crystal  symmetry  case  method  result  measured
Cd3Be2Se4Te  Imm2  -  DFT (LDA)  computed band gap E_g 0.6 eV  -
WIrNi2Ge2 (tungsten iridium nickel germanide)  P4mm  -  PET-OMat-S (machine-learned potential)  Voigt–Reuss–Hill shear modulus 60.23 GPa; VRH-averaged elastic modulus E 164.7 GPa; c11 245.7 GPa; c12 184.9 GPa; c13 173.2 GPa; c33 320.6 GPa  -
VMo3S7Se  P3m1  constrained to the NbMo3S7Se lattice  r2SCAN+D3(BJ)  DOS within ~0.4 eV of E_F 0.117 states/eV per atom; DOS spin polarization near E_F -36.02 %; Voigt–Reuss–Hill shear modulus 35.34 GPa; VRH-averaged elastic modulus E 85.58 GPa; c11 195.2 GPa; c12 49.65 GPa  -
C10H34N4Li2O22P4  P-1  -  HSE06+D3  computed band gap E_g 5.7 eV  -
Ca8Pd intermetallic  Fm-3m  -  DFT-r2SCAN  computed band gap E_g 0.0 eV  -
Li2BaGeO4  I-42m  -  rigid-ion Morse (force field)  Voigt–Reuss–Hill shear modulus 32.16 GPa; VRH-averaged elastic modulus E 84.55 GPa; c11 129.2 GPa; c12 75.52 GPa; c13 42.43 GPa; c33 114.0 GPa  -
silver indium disulfide  Amm2  -  DFT-r2SCAN  density ρ 4.802 g/cc; mean NN distance 2.462 Å; unit-cell parameter a 8.303 Å; b 8.224 Å; cell length c 11.62 Å  AgInS2 (chalcopyrite, I-42d): density 5 g/cm³ (low-temperature form)
W2MoVTe8 (tungsten molybdenum vanadium telluride)  P3m1  -0.75% equibiaxial strain in (0001)  DFT-HSE06  total magnetic moment per atom 0.1 μ_B/atom  -